First-principles data

Crystal & Space group & System & Functional & Remark & Result \\
\hline
Al3GaP4 & Amm2 & - & r2SCAN & - & highest zone-center phonon frequency of the computed cell 464.0 cm⁻¹; ΔH_mix relative to AlP (P42/mnm) and GaP (P42/mnm) 3.293 meV/atom \\
Hf2N6Ti3Zr & C2/m & -1.6% uniaxial strain along [100] & PBEsol & - & density of states within about 0.4 eV of the Fermi energy 0.377 states/eV per atom; strain-induced change in total energy 3.307 meV/atom; stress along the uniaxial loading direction (positive for tension) -6.414 GPa \\
IrAgCu3 & Cm & +2.4% biaxial strain in the (001) plane & r2SCAN & without LO-TO splitting & maximum zone-center phonon frequency (no LO-TO splitting) 244 cm⁻¹ \\
PdTa2 & Fmmm & - & HSE06 & - & formation enthalpy -0.30 eV/atom \\
AsBa2O4S2Sc & I4/mmm & - & HSE06 & - & calculated VBM–CBM gap 2.16 eV \\
CRuVW & P-6m2 & - & r2SCAN & - & formation enthalpy -0.25 eV/atom \\
Ga2RhV5 & P-4m2 & - & r2SCAN & doubtful & ρab (phonon-limited, 300 K) 82.06 micro-ohm cm; phonon-limited resistivity along the c axis at 300 K 166.7 micro-ohm cm; λ 0.281; electronic mean free path at T = 300 K 3.681 nm \\
AlBF8Mg & Cm & - & PET-MAD-S 1.6+D3(BJ) (machine-learned potential) & - & formation enthalpy -3.51 eV/atom \\
AgAl2AuSe4 & I-4 & - & r2SCAN & - & effective mass of electrons 0.13 mₑ \\
InPt2SrTi & I-4m2 & - & HSE06 & - & formation enthalpy -0.76 eV/atom \\
Ba2MgO6Se & Fm-3m & - & AM05 & - & lowest zone-centre optic mode frequency (negative when imaginary) 132.3 cm⁻¹ \\
In2Ga2PAs3 & P3m1 & +3.6% uniaxial strain along [0001] & vdW-DF3-opt2 & without LO-TO splitting & maximum zone-center phonon frequency (no LO-TO splitting) 296 cm⁻¹ \\
Ge5Sn & Cm & - & LDA & - & calculated VBM–CBM gap 0.00 eV \\
CdHg2O5Zn2 & R3m & - & PBEsol & - & formation enthalpy -0.83 eV/atom \\
AgAl2AuTi2 & P-6m2 & - & PBEsol+SOC & doubtful: it includes the strain energy of another functional's geometry & formation enthalpy -0.38 eV/atom \\
GeK2MgSe4 & I-42m & +3.6% biaxial strain in the (110) plane, other dimensions held & HSE06 & - & calculated Eg (direct) 2.989 eV \\